First-principles data

gaseous Fe(dmap)2, dmap: 1-dimethylamino-2-propoxo by PBE0-D3(BJ) (remark: a ground state's spin is unsure) → ET − EQ 34.5 kJ mol⁻¹, energy of the broken-symmetry singlet relative to the quintet 82.6 kJ/mol
bare Co(0001) versus methylated amorphous SiO2 (a model of SiOCH), with 2.8 Si-CH3 and 1.4 OH per nm², initial uptake of bis(ethylcyclopentadienyl)ruthenium after the inhibitor bis(dimethylamino)dimethylsilane (100 Pa; a layer with a one-molecule gap in each cell wherever it stays, which leaves Co(0001) and SiOCH with none), at 10 Pa precursor by transition-state theory on r2SCAN+rVV10 (no better than guessing on published processes) (remark: this method missed its lab check on sticking probabilities; first steps on ideal surfaces, not a film's selectivity; one patch of a glass that a learned potential made; the limits are for a further step that takes 1 s or no time; the slab may have a lower form; this approach missed its lab check on selectivity; uptake on Co(0001) may be too high; uptake on SiOCH may be too high) → lower bound on log10 of the ratio of uptake rates, Co(0001) to SiOCH, at 150 °C 18.8, upper limit of log10 of the uptake rate on Co(0001) over that on SiOCH at 150 °C 22.8
free-standing HfO2 slab (parent phase: monoclinic P21/c, orientation: (011), cation layers: 3), nothing adsorbed on either face by one-shot HSE06 on r2SCAN+rVV10 orbitals and geometries (remark: not checked against measurements; the k-mesh can miss a band edge) → electron affinity χ referenced to the bulk CBM on the side with the higher vacuum level 2.19 eV, electron affinity measured from the bulk EC to the lower of the two surface vacuum levels 1.53 eV
clean ruthenium (0001) surface, (diisopropylamino)silane adsorbed on a full inhibitor layer of aniline (bound by aniline → C6H6N* + ½ H2; 1.9 per nm²), less one molecule per cell,, in-plane cell area 1.57 nm² by optB88-vdW//r2SCAN+rVV10 (remark: not checked against measurements) → adsorption energy of the intact molecule, negative when bound -3.11 eV
Ruddlesden–Popper (RP) compound Sr4Ti3O10, (001) film at -2% biaxial strain, space group Cmce, the ideal Ruddlesden-Popper cell's axes a ≤ b by DFT-LDA (remark: not checked against measurements) → a 3.772 Å, cell parameter along the b axis 3.772 Å, c-axis lattice constant 28.247 Å, formula unit volume Vfu 200.95 Å³, average M–X–M angle between connected octahedra 170.0 degrees
bare AlN(10-10), C atom (in C3H9Si; bonded to 3 H and Si, and to Al of the surface) of the adsorbed product of the step SiMe3(NMe2) → SiMe3* + NMe2*, coverage 1.08 per nm² by r2SCAN on r2SCAN+rVV10 geometries (remark: the product may have lower forms) → ground-state partial charge on C from Bader analysis -0.89 e, QTAIM charge of C in the presence of the core hole, including the hole's charge -1.50 e, change in adsorbate Bader electron population from the ground state to the core-hole state (overestimates electron transfer) 0.16
Si DB (Ge, O and Si back bonds) + Cl near the interface of HfO2/SiO2 with Si0.75Ge0.25(001) pseudomorphic to Si, 0.6 Å below interface 1 on the Si0.75Ge0.25 side, top SiO2/Si0.75Ge0.25(001) interface by HISS (remark: one site in one model; the site was built around H, so may be tight; a lower structure may be missing; not checked against measurements) → binding energy Eb referenced to an isolated Cl atom, positive for a bound state, with the defect charge unchanged at 0 3.83 eV, binding energy (BE) relative to gas-phase atomic Cl (EF − E_VBM = 0 in Si0.75Ge0.25, positive means bound) 3.49 eV, E_bind(Cl) (isolated-atom reference, exothermic positive, EF at midgap of Si0.75Ge0.25) 3.83 eV, Cl binding energy relative to the gas-phase atom (positive when bound, electron chemical potential at the Si0.75Ge0.25 CBM) 3.83 eV
electron-attachment-induced cleavage of vapor-phase TiF(OH)2 into neutral Ti(OH)2 and the atomic fluorine anion by PBE0-D3(BJ)//ωB97X-D3(BJ) (remark: not checked against measurements) → Eth (thermochemical, 0 K) 3.02 eV
wurtzite gallium nitride, platinum-for-gallium substitution (Pt_Ga), charge 0, spin 3/2, about C3v symmetry, nucleus: Ga with 4 N at 1.93 to 1.95 Å, 3.21 Å from the atom with the most spin, mean of 6 alike by DD-PBE0 on HSE06 geometries (remark: the isotropic part lacks core polarization) → ⁶⁹Ga isotropic hyperfine coupling -3.52 MHz, b(⁶⁹Ga) (axial hf term, A∥ = a + 2b) -0.73 MHz
a-InGaZnO4 model prepared by cooling at 3 K/ps, Ga atom (bonded to 4 O at 1.80 to 1.87 Å), non-defective cell, melt-quench realization 5 by LAK on r2SCAN geometries (remark: such values missed their lab check; a learned potential made the glass) → ⁷¹Ga quadrupolar coupling constant C_Q 17.4 MHz
CoCp adsorbed on Al/Co-terminated CoAl(110) by rev-vdW-DF2 → nearest-neighbour distance from adsorbate Co to surface Co 2.27 Å, shortest Co–Al bond length between adsorbate and surface 2.55 Å, Co–C bond length in the adsorbate 2.11 Å, C-C bond length of the adsorbed species 1.43 Å
otherwise H-covered Si(110), reaction PH2C(CH3)3(g) → PHC(CH3)3* + H* (dissociative adsorption) at two bonded surface atoms (bare Si and bare Si), 1.25 nm² cell by RPBE//r2SCAN+rVV10 (remark: r2SCAN+rVV10 missed its lab check on barriers) → ΔE‡ (from the adsorbed state) 0.61 eV, relative energy of the transition state (zero = separated reactants) 0.09 eV, activation energy of the reverse reaction 1.25 eV
single gas-phase pair of neutral Tc and Tl atoms, lowest state found, impact parameter b = 0, vs. Ecm by scalar-relativistic PBE0 (remark: not checked against measurements; lacks spin-orbit coupling, which matters here) → minimum interatomic separation R_min in a collision at 1 eV 2.106 Å, minimum interatomic separation R_min in a collision at 3 eV 1.993 Å, minimum interatomic separation R_min in a collision at 10 eV 1.792 Å, minimum interatomic separation R_min in a collision at 30 eV 1.545 Å, minimum interatomic separation R_min in a collision at 100 eV 1.246 Å
aqueous cleavage of the Si-O bond of Si(CH=CH2)(OH)2-OSiH3 (a cluster model of a low-k film or a silane's monolayer) by water (helped by H3PO4), plus 3 explicit H2O, etchant conc. 1 M, proceeding associatively by ωB97M-V/SMD//B3LYP-D4 (remark: this method missed its lab check) → Eel(product complex) − Eel(separated reactants) -27.0 kJ mol⁻¹
CsCl-type LaTl in Pm-3m, r2SCAN structure by PBEsol + Boltzmann transport with a constant mean free path (remark: the same calculation in r2SCAN missed its lab check; the mean Hall coefficient's sign depends on the scattering that is assumed) → Hall carrier concentration nH at 295 K (from the magnitude of the mean RH) 29.4 ×10²² cm⁻³, μH/λ at 295 K (mean free path λ in nm) 0.0956 cm²/(V s)
In-Ga-Zn oxide (amorphous, 1:1:2 metal atomic ratio), O vacancy holding one H (charge 0; as H on metal; the missing O was bonded to 2 Ga and 1 Zn; nearest metals In at 1.9 Å, Zn at 2.2 Å, Ga at 2.7 Å, In at 3.0 Å and Ga at 3.1 Å) by r²SCAN (remark: not checked against measurements; a learned potential made the glass; it may ionize in a larger cell; this form is never the stable one in HSE06) → standard deviation of the full EPR spectrum due to In, Ga and H hyperfine splittings 412.5 mT, standard deviation of the full EPR spectrum due to In, Ga and H hyperfine splittings excluding the largest-contributing nucleus 11.3 mT, normalized participation ratio of the spin density (~160-atom cell) 0.043